An In atom (bonded to 4 O; to 5 O without the defect; 2.70 Å from the defect) at an O vacancy (charge +2; the missing O was bonded to 3 In and 1 Ga; nearest metals Ga at 2.1 Å, In at 2.5 Å, In at 2.5 Å, In at 2.7 Å and In at 3.3 Å) in a-InGaZnO (In:Ga:Zn = 3:1:1) was studied in HSE06 on r²SCAN geometries (remark: such values missed their lab check, which had only other elements; a learned potential made the glass), where its ¹¹⁵In nuclear quadrupole coupling constant (C_Q) equals 278 MHz.
Within HSE06 on r²SCAN geometries, an In atom (bonded to 5 O; 3.19 Å from the defect) at an O vacancy holding two H (charge +2; as one H on metal and a hydroxyl; the missing O was bonded to 1 Ga and 2 Zn; nearest metals Ga at 1.8 Å, Zn at 1.9 Å, Zn at 2.9 Å, Ga at 3.3 Å and Zn at 3.4 Å) in a-InGaZnO (In:Ga:Zn = 1:1:4) (remark: such values missed their lab check, which had only other elements; a learned potential made the glass) is found to have a ¹¹⁵In nuclear quadrupole coupling constant (C_Q) of -260 MHz.
Within r2SCAN meta-GGA, an In atom (bonded to 6 O at 2.12 to 2.31 Å) in amorphous In-Ga oxide (In:Ga = 3:1) (defect-free, quenched sample 1) (remark: such values missed their lab check, which had only other elements; a learned potential made the glass) is found to have a ¹¹⁵In nuclear quadrupole coupling constant (C_Q) of -99 MHz and an asymmetry parameter η of the electric field gradient tensor of 0.37.
Within r²SCAN with semicore states, an In atom (bonded to 5 O at 2.05 to 2.31 Å) in a-InGaZnO (In:Ga:Zn = 1:3:6) (quenched structure 4, no defects) (remark: such values missed their lab check, which had only other elements; a learned potential made the glass) is found to have a ¹¹⁵In nuclear quadrupole coupling constant (C_Q) of 354 MHz.
Within HSE06 on r²SCAN geometries, an In atom (bonded to 5 O at 2.03 to 2.31 Å) in a-InGaZnO (In:Ga:Zn = 4:2:3) (quenched structure 4, no defects) (remark: such values missed their lab check, which had only other elements; a learned potential made the glass) is found to have a ¹¹⁵In nuclear quadrupole coupling constant (C_Q) of 250 MHz.
Within LAK on r²SCAN geometries, an In atom (bonded to 5 O; to 6 O without the defect; 2.26 Å from the defect) at an O vacancy (charge 0; the missing O was bonded to 1 In and 2 Ga; nearest metals Ga at 1.5 Å, Ga at 1.5 Å, In at 2.3 Å, Ga at 2.7 Å and Ga at 3.5 Å) in amorphous In-Ga-Zn oxide (In:Ga:Zn = 2:3:1) (remark: such values missed their lab check, which had only other elements; a learned potential made the glass) is found to have a ¹¹⁵In nuclear quadrupole coupling constant (C_Q) of 353 MHz.
An In atom (bonded to 4 O; to 5 O without the defect; 2.19 Å from the defect) at an O vacancy (charge +2; the missing O was bonded to 4 In; nearest metals In at 2.2 Å, In at 2.3 Å, In at 2.3 Å, In at 2.7 Å and In at 3.6 Å) in glassy In$_2$O$_3$ was studied in LAK on r²SCAN geometries (remark: such values missed their lab check, which had only other elements; a learned potential made the glass; includes a lasting rearrangement of the glass; the sign means little, as η is near 1), where its ¹¹⁵In nuclear quadrupole coupling constant (C_Q) equals -190 MHz.
Within HSE06 on r²SCAN geometries, an In atom (bonded to 6 O at 2.03 to 2.36 Å) in amorphous In-Ga mixed oxide with a molar In-to-Ga ratio of 1:1 (quenched structure 2, no defects) (remark: such values missed their lab check, which had only other elements; a learned potential made the glass; the sign means little, as η is near 1) is found to have a ¹¹⁵In nuclear quadrupole coupling constant (C_Q) of -270 MHz.